DFT results

| Formula | Space group | Case | Theory | Remark | Result |
|---|---|---|---|---|---|
| tetragonal CoMoCu | P4/nmm | in the TiMoCu lattice | r2SCAN meta-GGA | without LO-TO splitting | maximum zone-center phonon frequency (no LO-TO splitting) 226 cm-1 |
| MgNiCuSn | F-43m | - | PET-OMat-S (machine-learned potential) | - | G_Hill 33.15 GPa; isotropic Young's modulus in the Voigt–Reuss–Hill (VRH) scheme 89.35 GPa; c11 112.5 GPa; c12 90.14 GPa; c44 65.94 GPa; Poisson's ratio (Hill) 0.347 |
| tetragonal Ca3AsBrCl2 | P4/mmm | - | rVV10 | - | c13 13.22 GPa; c33 97.68 GPa; c44 19.26 GPa; Poisson's ratio (Hill) 0.233; aggregate compressional wave velocity VP 5.023 km s⁻¹; S-wave velocity of the polycrystalline material 2.964 km s⁻¹ |
| delafossite AgAlO2 | R-3m | -2.25% uniaxial strain along [1-100] | GGA-PBEsol | - | strain-induced change in total energy 5.133 meV per atom; tension-positive uniaxial stress -6.434 GPa |
| monoclinic K4InI3Br2 | C2/m | - | r2SCAN meta-GGA | - | shortest In nearest-neighbour distance 3.452 Å; longest center-to-vertex distance in the In coordination polyhedron 3.489 Å |
| tetragonal CdZnSi2As4 | I-4 | - | GGA-PBEsol | - | me* 0.07 m₀ |
| monoclinic AlSBr | C2/m | - | r2SCAN+D3(BJ) | without LO-TO splitting | maximum zone-center phonon frequency (no LO-TO splitting) 508 cm-1 |
| orthorhombic Zr2AuZn | Pmm2 | - | GGA-PBEsol | - | lowest optical phonon frequency at Γ (imaginary shown as negative) 61.89 cm-1; electron-phonon coupling constant λ 0.570; electronic mean free path ℓ at room temperature 2.927 nm |